Simulation summary

The neutral Ge vacancy (site 8 of 9) in Ge<sub>3</sub>Si [Cm] (36-atom cell, Si-rich) was studied in GGA-PBE, where its defect formation energy equals 2.42 eV.